First-principles data

IrCuAl<sub>6</sub> in No. 123 by DFT-r2SCAN -> volume 14.3 Å³ per atom
CaCd<sub>4</sub>Se<sub>4</sub>Te in No. 8 by DFT-r2SCAN -> highest zone-centre vibration of the computed cell 203.3 cm⁻¹